{"compound": "V_As near the interface of coherently strained In0.5Al0.5As on In0.5Ga0.5As(001)", "system": "depth in In0.5Al0.5As = 2.2 Å relative to interface 1, first-shell neighbours 2×Al, 2×In", "method": "HSE06", "remark": "one site in one model; this method missed its lab check", "isotropic hyperfine coupling constant A_iso of the 27Al nucleus with the most spin density, charge state -2 [MHz]": 283.0}
{"compound": "Al2SiO5/GaN(0001) interface with a nearby oxygen vacancy", "system": "2.5 Å deep in amorphous Al2SiO5, from the N-face GaN(000-1) interface (no. 2), at a site with bonds to 1 Al and 1 Si", "method": "HSE06", "remark": "one site in one model; this method missed its lab check", "isotropic hyperfine coupling constant A_iso of the 27Al nucleus with the most spin density, charge state +1 [MHz]": 528.0}